- MgZnO2 in Pmn21, (100) surface, 6.6 Å film: PET-OMAD-S (machine-learned potential) surface energy 1.24 J/m2
- t-ZrO2, (100) face, 5.4 Å film: DFT (PBE) (remark: doubtful: it includes the strain energy of another functional's geometry) surface energy 1.53 J/m2 [observed: ZrO2 (tetragonal, P42/nmc): mean surface energy 0.9 J/m² (nanostructure, surface enthalpy, nanocrystalline samples, area from XRD crystallite size, oxide melt solution calorimetry)]
- Cd2ZnS2Se in Imm2, (010) face, 6.1 Å film: PBEsol+D3(BJ) (remark: doubtful: it includes the strain energy of another functional's geometry) surface energy 0.79 J/m2
- Rh, (111) face, 6.6 Å film: WC (remark: doubtful: it includes the strain energy of another functional's geometry) surface energy 2.38 J/m2
- SrGaSiH in P3m1, (11-20) face, 4.2 Å film: r2SCAN meta-GGA surface energy 0.86 J/m2
- ordered Sn0.5Si0.5O2 in Cmmm, (010) face, 12.9 Å film: DFT (PBEsol) surface energy 1.23 J/m2
- ordered Sn0.5Ge0.5S0.5Te0.5 in R3m, (11-20) face, 6.2 Å film: DFT (PBEsol) surface energy 0.42 J/m2
- TaW3 in R-3m, (0001) surface, 4.6 Å film: EAM (force field) surface energy 3.14 J/m2
- ordered SnS0.5Se0.5 in Pmn2_1, (100) face, 8.2 Å film: DFT-LDA (remark: doubtful: it includes the strain energy of another functional's geometry) surface energy 0.49 J/m2
- ZrSiS in P4/nmm, (100) face, 7.0 Å film: DFT-LDA surface energy 1.85 J/m2
- CsSrBr3 in Pnma, (100) surface, 8.4 Å film: rSCAN (remark: doubtful: it includes the strain energy of another functional's geometry) surface energy 0.23 J/m2
- intermetallic Ni3Ga4 in C2/m, (001) face, 9.3 Å film: vdW-DF-C09 surface energy 1.56 J/m2
- LiAlSi (lithium aluminum silicide) in P4/nmm, (001) face, 6.6 Å film: r2SCAN+D3(BJ) (remark: doubtful: it includes the strain energy of another functional's geometry) surface energy 0.56 J/m2
- BaNCSCl in P2_1/m, (010) face, 4.6 Å film: DFT (PBE) surface energy 0.15 J/m2
- Li4AgCl5 (lithium silver chloride) in I4/mmm, (100) face, 3.7 Å film: DFT (PBEsol) surface energy 0.35 J/m2
- MgO (magnesium oxide), (001) face, 6.3 Å film: PET-OMat-S (machine-learned potential) surface energy 0.90 J/m2 [observed: surface energy 1.2 J/m² (rock-salt, (001) face)]